{"compound": "ZrB12", "space_group": "Fm-3m", "method": "r2SCAN meta-GGA", "ΔE_f [eV atom⁻¹]": -0.23}
{"compound": "Li2PdRhF8 (lithium palladium rhodium fluoride)", "space_group": "Cmmm, #65", "method": "r2SCAN meta-GGA", "ΔE_f [eV atom⁻¹]": -2.17}
{"compound": "Ni(NH3)2Cl2", "space_group": "C2/m", "method": "r2SCAN+U+rVV10", "ΔE_f [eV atom⁻¹]": -0.66}
{"compound": "C12H12GdNaO12", "space_group": "C2221, #20", "method": "r2SCAN+rVV10", "ΔE_f [eV atom⁻¹]": -0.98}
{"compound": "Mo-Ni-Pt compound Mo2NiPt8", "space_group": "C2/m, #12", "method": "r2SCAN meta-GGA", "ΔE_f [eV atom⁻¹]": -0.22}
{"compound": "Ca-Pt-Ag-Ga compound Ca2Pt3AgGa4", "space_group": "P-4m2, #115", "method": "r2SCAN meta-GGA", "ΔE_f [eV atom⁻¹]": -0.80}
{"compound": "NbNi2P2", "space_group": "P-3m1", "method": "r2SCAN meta-GGA", "ΔE_f [eV atom⁻¹]": -0.76}
{"compound": "Co-Ag-Al compound CoAgAl2", "space_group": "P4/mmm, #123", "method": "r2SCAN meta-GGA", "ΔE_f [eV atom⁻¹]": -0.29}
{"compound": "NaReCl6 (sodium rhenium chloride)", "space_group": "C2/m, #12", "method": "r2SCAN+rVV10", "ΔE_f [eV atom⁻¹]": -1.16}
{"compound": "BiN2F3", "space_group": "P21/m", "method": "r2SCAN+rVV10", "ΔE_f [eV atom⁻¹]": -1.69}
{"compound": "Rb2BiTe2 (rubidium bismuth telluride)", "space_group": "Cmc21, #36", "method": "r2SCAN+rVV10", "ΔE_f [eV atom⁻¹]": -0.81}
{"compound": "MgMo2O2(PO4)2", "space_group": "P-1, #2", "method": "r2SCAN+U", "ΔE_f [eV atom⁻¹]": -2.42}